1. amorphous In-Ga oxide (In:Ga = 1:5), Ga atom (bonded to 4 O; 3.86 Å from the defect) at an O vacancy (charge 0; the missing O was bonded to 3 Ga; nearest metals Ga at 1.5 Å, Ga at 1.6 Å, Ga at 2.2 Å, Ga at 3.5 Å and Ga at 3.9 Å): r²SCAN (remark: such values missed their lab check; a learned potential made the glass) ⁷¹Ga C_Q -11.0 MHz, quadrupolar asymmetry 0.53
2. amorphous indium gallium oxide with an atomic In:Ga ratio of 3:1, Ga atom (bonded to 4 O at 1.83 to 1.91 Å) (the higher in coupling of 2 such), defect-free, quenched sample 3: LAK on r2SCAN geometries (remark: such values missed their lab check; a learned potential made the glass; the sign means little, as η is near 1) ⁷¹Ga C_Q 10.8 MHz
3. InGaZnO4 in a low-density amorphous state at 4.75 g/cm³, Ga atom (bonded to 4 O at 1.82 to 1.87 Å) (the higher in coupling of 2 such), defect-free, quenched sample 5: r²SCAN (remark: such values missed their lab check; a learned potential made the glass) ⁷¹Ga C_Q -5.2 MHz, quadrupolar asymmetry 0.38
4. a-In–Ga–Zn–O with cation ratio In:Ga:Zn = 1:2:1, Ga atom (bonded to 4 O at 1.82 to 1.86 Å), defect-free, quenched sample 2: HSE06 on r2SCAN geometries (remark: such values missed their lab check; a learned potential made the glass) ⁷¹Ga C_Q -15.7 MHz
5. a-In–Ga–Zn–O with cation ratio In:Ga:Zn = 3:1:1, Ga atom (bonded to 4 O; to 5 O without the defect; 3.88 Å from the defect) at interstitial H (charge +1; as a hydroxyl; nearest metals In at 2.6 Å, Zn at 2.7 Å, In at 2.7 Å, Ga at 2.7 Å and In at 2.8 Å): r²SCAN (remark: such values missed their lab check; a learned potential made the glass) ⁷¹Ga C_Q 20.0 MHz, quadrupolar asymmetry 0.63
6. a-In–Ga–Zn–O with cation ratio In:Ga:Zn = 2:2:1, Ga atom (bonded to 4 O; 3.71 Å from the defect) at interstitial H (charge -1; as H on metal; nearest metals In at 1.8 Å, Ga at 2.7 Å, In at 2.9 Å, Ga at 3.3 Å and Ga at 3.7 Å): HSE06 on r2SCAN geometries (remark: such values missed their lab check; a learned potential made the glass; usually not the lowest form at this charge; includes a lasting rearrangement of the glass) ⁷¹Ga C_Q -18.4 MHz
7. glassy Ga2O3, Ga atom (bonded to 4 O at 1.84 to 1.90 Å), defect-free, quenched sample 1: HSE06 on r2SCAN geometries (remark: such values missed their lab check; a learned potential made the glass) ⁷¹Ga C_Q 16.1 MHz
8. amorphous indium gallium oxide with an atomic In:Ga ratio of 1:1, Ga atom (bonded to 4 O; 2.88 Å from the defect) at an O vacancy holding one H (charge -1; as H on metal; the missing O was bonded to 1 In and 2 Ga; nearest metals In at 1.5 Å, Ga at 1.7 Å, Ga at 2.7 Å, Ga at 3.5 Å and In at 3.7 Å): r²SCAN (remark: such values missed their lab check; a learned potential made the glass; metals trap two of the electrons, and in HSE06 such forms are almost never as stable as charge +1) ⁷¹Ga C_Q 31.3 MHz, quadrupolar asymmetry 0.26
9. amorphous In-Ga-Zn oxide (In:Ga:Zn = 3:2:1), Ga atom (bonded to 6 O; 3.31 Å from the defect) at interstitial H (charge -1; as H on metal; nearest metals Ga at 1.6 Å, In at 2.5 Å, In at 2.7 Å, Ga at 3.2 Å and Ga at 3.3 Å): HSE06 on r2SCAN geometries (remark: such values missed their lab check; a learned potential made the glass; usually not the lowest form at this charge; includes a lasting rearrangement of the glass) ⁷¹Ga C_Q 10.1 MHz
10. amorphous In-Ga-Zn oxide (In:Ga:Zn = 2:1:2), Ga atom (bonded to 5 O; 3.41 Å from the defect) at interstitial H (charge -1; as H on metal; nearest metals Zn at 1.8 Å, In at 1.9 Å, Zn at 2.4 Å, In at 3.3 Å and Zn at 3.4 Å): r²SCAN (remark: such values missed their lab check; a learned potential made the glass; usually not the lowest form at this charge) ⁷¹Ga C_Q 15.2 MHz, quadrupolar asymmetry 0.71
11. amorphous Ga-Zn oxide (Ga:Zn = 2:1), Ga atom (bonded to 4 O at 1.84 to 1.88 Å), defect-free, quenched sample 1: r2SCAN with semicore states (remark: such values missed their lab check; a learned potential made the glass) ⁷¹Ga C_Q -6.7 MHz
12. a-In–Ga–Zn–O with cation ratio In:Ga:Zn = 3:1:2, Ga atom (bonded to 5 O; 3.66 Å from the defect) at interstitial H (charge -1; as H on metal; nearest metals In at 1.7 Å, Zn at 2.4 Å, Zn at 2.4 Å, Zn at 2.5 Å and In at 2.8 Å): HSE06 on r2SCAN geometries (remark: such values missed their lab check; a learned potential made the glass; usually not the lowest form at this charge; the sign means little, as η is near 1) ⁷¹Ga C_Q 9.9 MHz
13. a-In–Ga–Zn–O with cation ratio In:Ga:Zn = 1:3:2, Ga atom (bonded to 4 O; 3.50 Å from the defect) at an O vacancy holding two H (charge 0; as two H on metals; the missing O was bonded to 1 Ga and 3 Zn; nearest metals Ga at 1.8 Å, Zn at 2.0 Å, Zn at 2.2 Å, Zn at 2.2 Å and Ga at 3.0 Å): r²SCAN (remark: such values missed their lab check; a learned potential made the glass) ⁷¹Ga C_Q -14.0 MHz, quadrupolar asymmetry 0.73
14. a-In–Ga–Zn–O with cation ratio In:Ga:Zn = 2:3:1, Ga atom (bonded to 4 O; 2.72 Å from the defect) at interstitial H (charge +1; as a hydroxyl; nearest metals Ga at 2.6 Å, In at 2.6 Å, Ga at 2.7 Å, In at 2.8 Å and In at 3.0 Å): r²SCAN (remark: such values missed their lab check; a learned potential made the glass) ⁷¹Ga C_Q 15.8 MHz, quadrupolar asymmetry 0.75
15. amorphous In-Ga-Zn oxide (In:Ga:Zn = 2:1:1), Ga atom (bonded to 4 O; 3.15 Å from the defect) at an O vacancy (charge 0; the missing O was bonded to 1 In, 1 Ga and 1 Zn; nearest metals Ga at 1.5 Å, In at 1.7 Å, Zn at 2.0 Å, Ga at 3.1 Å and Zn at 3.5 Å): r²SCAN (remark: such values missed their lab check; a learned potential made the glass) ⁷¹Ga C_Q -16.3 MHz, quadrupolar asymmetry 0.49
16. a-In–Ga–Zn–O with cation ratio In:Ga:Zn = 5:1:6, Ga atom (with a share of the trapped electrons; neighbours O at 1.92, 1.93 and 1.94 Å; nearest metal Zn at 2.46 Å; 1.74 Å from the defect) at an O vacancy (charge 0; the missing O was bonded to 1 In, 1 Ga and 1 Zn; nearest metals Zn at 1.5 Å, Ga at 1.7 Å, In at 2.7 Å, Zn at 3.2 Å and Zn at 3.4 Å): LAK on r2SCAN geometries (remark: such values missed their lab check; a learned potential made the glass; it may ionize in a larger cell) ⁷¹Ga C_Q -17.2 MHz, quadrupolar asymmetry 0.75
17. a-In–Ga–Zn–O with cation ratio In:Ga:Zn = 1:4:1, Ga atom (bonded to 4 O; 2.84 Å from the defect) at an O vacancy holding one H (charge +1; as H on metal; the missing O was bonded to 3 Ga; nearest metals Ga at 1.8 Å, Ga at 2.0 Å, Ga at 2.1 Å, Ga at 2.8 Å and Ga at 3.4 Å): LAK on r2SCAN geometries (remark: such values missed their lab check; a learned potential made the glass) ⁷¹Ga C_Q -15.4 MHz
18. a-In–Ga–Zn–O with cation ratio In:Ga:Zn = 1:1:2, Ga atom (bonded to 5 O at 1.86 to 2.00 Å), defect-free, quenched sample 3: HSE06 on r2SCAN geometries (remark: such values missed their lab check; a learned potential made the glass; the sign means little, as η is near 1) ⁷¹Ga C_Q -18.3 MHz
19. amorphous indium gallium oxide with an atomic In:Ga ratio of 1:2, Ga atom (bonded to 4 O at 1.80 to 1.93 Å), defect-free, quenched sample 2: HSE06 on r2SCAN geometries (remark: such values missed their lab check; a learned potential made the glass) ⁷¹Ga C_Q 24.8 MHz
20. a-In–Ga–Zn–O with cation ratio In:Ga:Zn = 5:1:3, Ga atom (bonded to 4 O at 1.83 to 1.86 Å), defect-free, quenched sample 2: r2SCAN with semicore states (remark: such values missed their lab check; a learned potential made the glass) ⁷¹Ga C_Q 11.7 MHz
21. a-In–Ga–Zn–O with cation ratio In:Ga:Zn = 4:2:3, Ga atom (bonded to 5 O at 1.86 to 2.00 Å), defect-free, quenched sample 4: r²SCAN (remark: such values missed their lab check; a learned potential made the glass) ⁷¹Ga C_Q 7.4 MHz, quadrupolar asymmetry 0.63
22. amorphous gallium zinc oxide with an atomic Ga:Zn ratio of 5:1, Ga atom (bonded to 4 O at 1.85 to 1.88 Å), defect-free, quenched sample 2: r²SCAN (remark: such values missed their lab check; a learned potential made the glass) ⁷¹Ga C_Q 14.6 MHz, quadrupolar asymmetry 0.79